r²SCAN run on RuSi (Pm-3m), Co in solid solution, rich limits set by the pure elements or spontaneous vacancies, ignoring other compounds (remark: not checked against measurements; a structure wasn't relaxed in its final electronic state) finished: equilibrium activation energy for diffusion by the interstitial mechanism, relative to its most stable site (Ru-rich limit) = 6.05 eV, equilibrium activation energy for diffusion by the interstitial mechanism, relative to its most stable site (Si-rich limit) = 6.32 eV
r²SCAN+rVV10 run on otherwise clean InN(10-10), reaction GaCl2* → GaCl* + Cl* (decomposition of an adsorbed fragment; the group's Cl moves to a surface In atom that is three or more bonds from its site, and its Ga atom bonds to a surface N atom that is two bonds from its site) at two bonded surface atoms (In-H and N-GaCl2), 1.61 nm² cell (remark: the initial surface has a lower form; the surface rearranged as it relaxed) finished: ΔZPE of reaction = -0.01 eV